Simulation summary

AlGaYZn2 (No. 28), superlattice period 2 + 2 / r²SCAN / mean distance from Al to its 4 nearest neighbours 2.524 Å